Computed values

With DFT-HSE06, we obtain for V_O near the a-HfO₂/a-In₂O₃ interface (6.5 Å into the amorphous In2O3 from interface 1, at a site bonded to 4 In) (remark: one site in one model; one charge is only metastable; the glass itself may hold the carrier; a charge may be bound only by the small cell; this method missed its lab check; includes rebonding) a vertical CTL (0 → +1) referenced to the VBM of a-In₂O₃ of 1.78 eV, a reorganisation energy released in charge state +1 after vertical charge transition from 0 of 0.69 eV and a ΔQ between the relaxed geometries of charge states +1 and 0 of 11.2 amu^½ Å.